Calculated properties

Calculations on mobile electrons in AlLiNa$_2$F$_6$ in P2$_1$/c with r2SCAN with spin–orbit coupling yield a thermopower at 300 K for a doping level of 1e+18 cm⁻³ of -426 uV/K, a thermopower at 300 K for a doping level of 1e+19 cm⁻³ of -233 uV/K and a thermopower at 300 K for a doping level of 1e+20 cm⁻³ of -80 uV/K.

Calculations on PtMnF$_6$ in R-3 with r2SCAN+U yield a linear thermal expansion coefficient α$_a$ at 300 K of 29.0 ppm/°C, an axial thermal expansivity (1/b)(db/dT) at 300 K of 29.0 ppm/°C and a lattice thermal expansion coefficient (1/c)(dc/dT) at 300 K of -3.7 ppm/°C.

Calculations on Ca$_3$BN$_3$ in P6$_3$/m with r2SCAN (remark: without LO-TO splitting) yield a highest phonon wavenumber at q = 0 (without LO–TO splitting) of 865 cm-1.

Calculations on Fe$_2$MgCu$_3$O$_8$ in R-3m with r2SCAN+U (remark: without LO-TO splitting) yield a highest phonon wavenumber at q = 0 (without LO–TO splitting) of 662 cm-1.

With r2SCAN, we obtain for cotunnite-type CaH2 in Pnma (at 600 K) a median mean free path Λ of thermal energy carriers of 7.6 nm, a median group velocity of heat-carrying phonons of 3.3 km s⁻¹ and a median lifetime of heat-carrying phonons of 2.4 ps.

With r2SCAN+rVV10, we obtain for InBiBa$_2$Se$_5$ in Cmc2$_1$ (300 K) an upper cut-off frequency enclosing 50% of the integrated spectral thermal conductivity κ(ω) of 31 cm-1 and an upper cut-off frequency enclosing 90% of the integrated spectral thermal conductivity κ(ω) of 83 cm-1.

Calculations on mobile electrons in antiperovskite rubidium auride oxide in Pm-3m with r2SCAN with spin–orbit coupling (remark: The undoped crystal's own electrons and holes change the coefficient by 10 μV/K or more up to 10¹⁸ per cm³ at 300 K, up to 10²⁰ at 600 K and up to 10²⁰ at 900 K, and the second set's often at heavier doping and lower temperature too. Those values hang on the gap, and on giving electrons and holes the same relaxation time. r2SCAN usually makes a gap too narrow. HSE06 gives these bands a gap of 0.94 eV) yield a peak thermoelectric power factor per relaxation time at 300 K of 7.8 ×10¹⁰ W/(m K² s), a peak thermoelectric power factor per relaxation time at 600 K of 22 ×10¹⁰ W/(m K² s) and a peak thermoelectric power factor per relaxation time at 900 K of 39 ×10¹⁰ W/(m K² s).

With HSE06 with spin–orbit coupling, we obtain for Sr3Si2P4 in C2/c an undoped electrical conductivity over relaxation time along the best-conducting direction at 900 K of 0.00090 ×10¹⁸ per Ω m s, an intrinsic conductivity per relaxation time σ/τ at 900 K along the second most conductive axis of 0.00076 ×10¹⁸ per Ω m s and a σ$_3$/τ (undoped, 900 K) of 0.00024 ×10¹⁸ per Ω m s.

Calculations on Ga$_2$MgSiAs$_4$ in I-42m with r2SCAN yield a maximum squared thickness-shear coupling factor of 0.1 %, a maximum e$_{31}$,f of 0.06 C m⁻² and a largest energy harvesting figure of merit e$_{31}$,f²/ε of 0 GPa.

With HSE06 with spin–orbit coupling, we obtain for holes in SrSn4Te5 in Immm a peak thermoelectric power factor per relaxation time at 300 K of 14 ×10¹⁰ W/(m K² s), a peak thermoelectric power factor per relaxation time at 600 K of 40 ×10¹⁰ W/(m K² s) and a peak thermoelectric power factor per relaxation time at 900 K of 64 ×10¹⁰ W/(m K² s).

With r2SCAN+rVV10, we obtain for PaTl$_2$I$_2$Cl$_4$ in C2/m a centroid of the Tl-projected phonon DOS of 34 cm-1, a centroid of the Pa-projected phonon DOS of 99 cm-1, a centroid of the I-projected phonon DOS of 65 cm-1 and a centroid of the Cl-projected phonon DOS of 146 cm-1.

With r2SCAN, we obtain for GaMnCu$_2$Se$_4$ in I-4 a mean onsite force constant of the copper atoms of 75 N/m, a mean onsite force constant of the manganese atoms of 114 N/m, a mean onsite force constant of the gallium atoms of 139 N/m and a mean onsite force constant of the selenium atoms of 132 N/m.

With r2SCAN with spin–orbit coupling, we obtain for electrons in wurtzite GeSi in P63mc (remark: The undoped crystal's own electrons and holes change the coefficient by 10 μV/K or more up to 10¹⁸ per cm³ at 600 K and up to 10¹⁹ at 900 K, and the second set's often at heavier doping and lower temperature too. Those values hang on the gap, and on giving electrons and holes the same relaxation time. r2SCAN usually makes a gap too narrow. HSE06 gives these bands a gap of 0.91 eV) a peak thermoelectric power factor per relaxation time at 300 K of 58 ×10¹⁰ W/(m K² s), a peak thermoelectric power factor per relaxation time at 600 K of 130 ×10¹⁰ W/(m K² s) and a peak thermoelectric power factor per relaxation time at 900 K of 200 ×10¹⁰ W/(m K² s).

Calculations on CsVO$_5$P in P2$_1$2$_1$2$_1$ with r2SCAN+U and HSE06 yield a static relative permittivity of 5.4.

With r2SCAN, we obtain for orthorhombic antiperovskite Ca$_3$PN (600 K) a third-order force as a percentage of the second-order force for classical thermal displacements of 23, a 4ph percentage of the scattering rate of heat-carrying modes of 18 and a Wigner coherence term as a percentage of total κ$_L$ of 31.

With r2SCAN, we obtain for ZnGeAsP in I2$_1$2$_1$2$_1$ a max. phonon frequency of 373 cm-1, a highest LO phonon frequency at Γ of 370 cm-1, an average phonon frequency of 210 cm-1, a Debye temp. (from avg. phonon frequency) of 403 K, a width of the largest phonon bandgap of 18 cm-1 and a vibrational zero-point energy of 39.0 meV atom⁻¹.

Calculations on Mo$_3$InTe$_3$ in P6$_3$/m with r2SCAN+rVV10 yield a vibrational free energy at 50 K of 25 meV atom⁻¹, a vibrational free energy at 100 K of 18 meV atom⁻¹, a vibrational free energy at 200 K of -7 meV atom⁻¹, a vibrational free energy at 298 K of -43 meV atom⁻¹, a vibrational free energy at 600 K of -199 meV atom⁻¹ and a vibrational free energy at 1000 K of -465 meV atom⁻¹.

With r2SCAN, we obtain for tetragonal Sr2MgOsO6 in I4/m, no. 87 a mean onsite force constant of the strontium atoms of 83 N/m, a mean onsite force constant of the magnesium atoms of 173 N/m, a mean onsite force constant of the osmium atoms of 756 N/m and a mean onsite force constant of the oxygen atoms of 190 N/m.

With HSE06 with spin–orbit coupling, we obtain for positive charge carriers (holes) in zirconium(I) bromide (ZrBr) in R-3m a thermopower at 600 K for a doping level of 1e+18 cm⁻³ of 15 uV/K, a thermopower at 600 K for a doping level of 1e+19 cm⁻³ of 24 uV/K, a thermopower at 600 K for a doping level of 1e+20 cm⁻³ of 88 uV/K and a thermopower at 600 K for a doping level of 1e+21 cm⁻³ of 30 uV/K.

With r2SCAN, we obtain for AlMgLiH$_6$ in P321 (300 K) a 50% quantile of the κ$_L$-weighted phonon frequency distribution for a 100 nm grain size of 105 cm-1 and a 90% quantile of the κ$_L$-weighted phonon frequency distribution for a 100 nm grain size of 203 cm-1.

With HSE06 with spin–orbit coupling, we obtain for Ba$_2$GeP$_2$ in P2$_1$/c an intrinsic thermopower along the most conductive direction at 600 K of -483 uV/K, an intrinsic thermopower along the most conductive direction at 900 K of -333 uV/K, a Seebeck coefficient S of the undoped material at 600 K along the axis of second-highest conductivity of -772 uV/K, a Seebeck coefficient S of the undoped material at 900 K along the axis of second-highest conductivity of -570 uV/K, an intrinsic S at T = 600 K along the principal axis with the smallest σ of 477 uV/K and an intrinsic S at T = 900 K along the principal axis with the smallest σ of 330 uV/K.

With r2SCAN+U+rVV10 and HSE06, we obtain for MnSn$_2$B$_2$O$_6$ in C2/m a high-frequency dielectric constant ε$_∞$ of 4.32, an ionic contribution to the dielectric constant of 6.50, a RI of 2.08, a linear birefringence of 0.176, a sub-bandgap reflectance of 0.123 and an electronic polarizability volume of 18.1 Å³ per formula unit.

With r2SCAN and r2SCAN+rVV10, we obtain for CH4N3Rb in Pnma a high-frequency dielectric constant ε$_∞$ of 2.87, an ionic contribution to the dielectric constant of 3.90, a RI of 1.69, a linear birefringence of 0.124, a sub-bandgap reflectance of 0.066 and an electronic polarizability volume of 8.14 Å³ per formula unit.

With HSE06 with spin–orbit coupling, we obtain for mobile electrons in Na$_2$BO$_3$H in Pnma a thermopower at 600 K for a doping level of 1e+18 cm⁻³ of -500 uV/K, a thermopower at 600 K for a doping level of 1e+19 cm⁻³ of -304 uV/K and a thermopower at 600 K for a doping level of 1e+20 cm⁻³ of -129 uV/K.